The (111) face of YPb<sub>3</sub> (space group #221) (thickness t = 11.3 Å) was studied in DFT (PBE) (remark: doubtful), where its density of states within about 0.2 eV of the Fermi energy equals 0.770 states/eV per atom. A (10-10) film of NiTe (about 10 Å thick, with Se for the outermost Te) was studied in DFT (PBEsol), where its density of states within about 0.2 eV of the Fermi energy equals 0.620 states/eV per atom. A 2D sheet of ordered TaS<sub>0.5</sub>Se<sub>1.5</sub> (space group #160) (thickness of 2 layers) was studied in PBE+D3(BJ), where its density of states within about 0.2 eV of the Fermi energy equals 0.756 states/eV per atom. A (110) film of AuMg (about 9 Å thick, with Ag for the outermost Au) was studied in DFT (PBE), where its density of states within about 0.2 eV of the Fermi energy equals 0.384 states/eV per atom. Within DFT (PBEsol), the (010) face of S phase (MgCuAl<sub>2</sub>) (thickness t = 4.6 Å) (remark: doubtful) is found to have a density of states within about 0.2 eV of the Fermi energy of 0.462 states/eV per atom. The (001) face of YP (space group #225) (thickness t = 8.4 Å) was studied in r2SCAN meta-GGA (remark: doubtful), where its density of states within about 0.2 eV of the Fermi energy equals 0.032 states/eV per atom. Within DFT (PBEsol), the (11-20) face of NbP (space group #187) (thickness t = 11.5 Å) is found to have a density of states within about 0.2 eV of the Fermi energy of 0.505 states/eV per atom. The (100) face of Au<sub>3</sub>In (space group #139) (thickness t = 8.3 Å) was studied in DFT (PBE) (remark: doubtful), where its density of states within about 0.2 eV of the Fermi energy equals 0.339 states/eV per atom. Within r2SCAN meta-GGA, the (100) face of Co<sub>2</sub>NiSi<sub>6</sub> (space group #71) (thickness t = 5.7 Å) is found to have a density of states within about 0.2 eV of the Fermi energy of 0.463 states/eV per atom. Within DFT-LDA, the (11-20) surface of Sc2Al (space group P63/mmc) (9.8 Å film) is found to have a density of states within about 0.2 eV of the Fermi energy of 1.268 states/eV per atom. Within revPBE+D3(BJ), the (0001) face of Cu<sub>3</sub>Ga (space group #194) (thickness t = 6.4 Å) is found to have a density of states within about 0.2 eV of the Fermi energy of 0.433 states/eV per atom. Within DFT-LDA, the (100) face of BaPtSi<sub>3</sub> (space group #107) (thickness t = 8.8 Å) (remark: doubtful) is found to have a density of states within about 0.2 eV of the Fermi energy of 0.376 states/eV per atom. A sheet of FeI2 (space group P-3m1) (3 layers) was studied in DFT (PBE) (remark: not the ground state), where its density of states within about 0.2 eV of the Fermi energy equals 1.025 states/eV per atom, its spin polarisation in the vicinity of the Fermi level equals -99.76 % and its maximum local spin moment equals 3.436 μ_B. Within DFT (PBEsol), the (001) face of η-AuSn<sub>4</sub> (space group #68) (thickness t = 9.8 Å) (remark: doubtful) is found to have a density of states within about 0.2 eV of the Fermi energy of 0.467 states/eV per atom. Within AM05, TiVSi<sub>4</sub> (space group #22) is found to have a density of states within about 0.2 eV of the Fermi energy of 0.328 states/eV per atom. Within DFT-LDA, the (111) face of AuIn<sub>2</sub> (space group #225) (thickness t = 11.6 Å) is found to have a density of states within about 0.2 eV of the Fermi energy of 0.506 states/eV per atom. The (010) surface of Si4CGe3 (space group Cm) (9.2 Å film) was studied in r²SCAN+D3(BJ)-ATM, where its density of states within about 0.2 eV of the Fermi energy equals 0.216 states/eV per atom. Within r²SCAN+rVV10, the (110) face of B2 ScAg (space group #221) (thickness t = 12.0 Å) is found to have a density of states within about 0.2 eV of the Fermi energy of 0.796 states/eV per atom. A 2D sheet of CdNiTiTe<sub>4</sub> (space group #160) (thickness of 2 layers) was studied in DFT-LDA, where its density of states within about 0.2 eV of the Fermi energy equals 0.746 states/eV per atom. Within DFT (PBE), TiHfCN (space group #160) is found to have a density of states within about 0.2 eV of the Fermi energy of 0.311 states/eV per atom and an average electron speed at the Fermi level of 6.405 10⁵ m/s. A 2D sheet of PdNb<sub>2</sub>S<sub>6</sub> (space group #12) (layer number N = 1) was studied in vdW-DF-cx, where its density of states within about 0.2 eV of the Fermi energy equals 0.160 states/eV per atom. L12 PtFe<sub>3</sub> was studied in DFT (PBEsol), where its density of states within about 0.2 eV of the Fermi energy equals 1.094 states/eV per atom, its average electron speed at the Fermi level equals 3.142 10⁵ m/s, its spin polarisation in the vicinity of the Fermi level equals -66.18 % and its maximum local spin moment equals 2.744 μ_B. As measured, PtFe3 (Pm-3m) has an ordered moment of 2.7 μB (Cu3Au type, for Fe, 4.2 K, atomically ordered). The (100) face of Li<sub>2</sub>AuNiO<sub>4</sub> (space group #119) (thickness t = 8.6 Å) was studied in PW91 (remark: doubtful), where its density of states within about 0.2 eV of the Fermi energy equals 0.417 states/eV per atom. RbC<sub>8</sub> (space group #191) was studied in DFT (PBE), where its density of states within about 0.2 eV of the Fermi energy equals 0.241 states/eV per atom. Within r2SCAN meta-GGA, FeNiB2 (space group Pmc21) (remark: doubtful) is found to have a density of states within about 0.2 eV of the Fermi energy of 0.164 states/eV per atom. The (11-20) face of WSi<sub>3</sub>C<sub>4</sub> (space group #156) (thickness t = 4.7 Å) was studied in DFT (PBE), where its density of states within about 0.2 eV of the Fermi energy equals 0.236 states/eV per atom. CuGaS<sub>2</sub> (space group #156) was studied in DFT-LDA, where its density of states within about 0.2 eV of the Fermi energy equals 0.109 states/eV per atom. The (010) face of Ta<sub>3</sub>CN<sub>2</sub> (space group #38) (thickness t = 4.6 Å) was studied in DFT (PBE), where its density of states within about 0.2 eV of the Fermi energy equals 1.060 states/eV per atom. Within DFT-LDA, a (100) film of SnO2 (about 7 Å thick, with Se for the outermost O) is found to have a density of states within about 0.2 eV of the Fermi energy of 0.199 states/eV per atom. The (010) face of ScVB<sub>2</sub> (space group #11) (thickness t = 7.6 Å) was studied in r²SCAN+rVV10, where its density of states within about 0.2 eV of the Fermi energy equals 0.661 states/eV per atom. Within DFT (PBE), hexagonal YPdAl (space group P-62m) is found to have a density of states within about 0.2 eV of the Fermi energy of 0.729 states/eV per atom. Within PBE+D3(BJ), a sheet of TaS2 (space group R-3m) (3 layers) is found to have a density of states within about 0.2 eV of the Fermi energy of 0.484 states/eV per atom.